{"formula": "Sn₂CuAuPd", "case": "(11-20)-oriented slab, ~9 Å thick, indexed on the ordered crystal's axes, outermost Sn replaced by Sb", "xc": "HSE06", "electronic DOS in a window of about ±0.2 eV centered on the Fermi energy [states/eV per atom]": 0.246}
{"formula": "Ag4CuIn", "sg": "P3m1", "case": "(11-20) surface, 5.9 Å film", "xc": "AM05", "remark": "doubtful", "electronic DOS in a window of about ±0.2 eV centered on the Fermi energy [states/eV per atom]": 0.374}
{"formula": "hexagonal Cr₂Mo(10-10) slab", "sg": "P6₃/mmc, no. 194", "case": "8.2 Å thick film", "xc": "r2SCAN", "electronic DOS in a window of about ±0.2 eV centered on the Fermi energy [states/eV per atom]": 1.146}
{"formula": "tetragonal NbScSi(1 0 0) slab", "sg": "P4/nmm, no. 129", "case": "5.8 Å thick film", "xc": "PBEsol", "remark": "doubtful", "electronic DOS in a window of about ±0.2 eV centered on the Fermi energy [states/eV per atom]": 1.233}
{"formula": "monoclinic Ag₂Ca₄Sr(1 0 0) slab", "sg": "P2₁/m, no. 11", "case": "7.7 Å thick film", "xc": "r2SCAN+SOC", "electronic DOS in a window of about ±0.2 eV centered on the Fermi energy [states/eV per atom]": 0.750}
{"formula": "rhombohedral Sn₁₂CuAu₆(10-11) slab", "sg": "R-3, no. 148", "case": "7.7 Å thick film", "xc": "optB86b-vdW", "electronic DOS in a window of about ±0.2 eV centered on the Fermi energy [states/eV per atom]": 0.417}
{"formula": "CrGe2", "sg": "Pnma", "case": "(001) surface, 4.1 Å film", "xc": "PBEsol", "electronic DOS in a window of about ±0.2 eV centered on the Fermi energy [states/eV per atom]": 0.613, "electron spin polarization in an energy window around EF [%]": 29.55, "largest local spin magnetic moment μ_spin [μB]": 2.816}
{"formula": "monoclinic V₂Ti₂C₃(0 1 0) slab", "sg": "C2/m, no. 12", "case": "6.0 Å thick film", "xc": "PBEsol", "electronic DOS in a window of about ±0.2 eV centered on the Fermi energy [states/eV per atom]": 0.675, "electron spin polarization in an energy window around EF [%]": 16.83, "largest local spin magnetic moment μ_spin [μB]": 0.600}
{"formula": "bcc Ta(3 1 1) slab", "case": "6.4 Å thick film", "xc": "PBEsol", "electronic DOS in a window of about ±0.2 eV centered on the Fermi energy [states/eV per atom]": 1.282}
{"formula": "tetragonal Ti₂HfC₂N(1 1 0) slab", "sg": "I4mm, no. 107", "case": "8.8 Å thick film", "xc": "r2SCAN", "electronic DOS in a window of about ±0.2 eV centered on the Fermi energy [states/eV per atom]": 0.225}
{"formula": "tetragonal NiNb(1 0 1) slab", "sg": "P4/mmm, no. 123", "case": "13.2 Å thick film", "xc": "WC", "electronic DOS in a window of about ±0.2 eV centered on the Fermi energy [states/eV per atom]": 1.097}
{"formula": "rhombohedral Sn₄AgPd₂(10-11) slab", "sg": "R-3m, no. 166", "case": "7.5 Å thick film", "xc": "PBEsol", "electronic DOS in a window of about ±0.2 eV centered on the Fermi energy [states/eV per atom]": 0.364}